{"formula": "GaN", "case": "aluminum–beryllium complex (Al_Ga–Be_Ga), charge -1, atom: Be with 4 N at 1.82 to 1.85 Å, part of the defect", "xc": "HSE06 ΔSCF on r²SCAN geometries", "remark": "such values missed their lab check, which had only other elements", "Be 1s core-level binding energy shift relative to substitutional Be on the Ga site in charge state -1 [eV]": 0.07}